Computed values

crystal	space group	functional	stiffness coefficient c44 [GPa]	stiffness coefficient c55 [GPa]	stiffness coefficient c66 [GPa]
W2Cr intermetallic	Cmcm, orthorhombic	r²SCAN	168	132	130